DFT-PBEsol run on TiMoNiAl (F-43m, #216) finished: lowest optical phonon at the zone centre (negative if imaginary) = 182.6 cm⁻¹, electron-phonon coupling constant λ = 0.860, electrons' mean free path at 300 K = 1.638 nm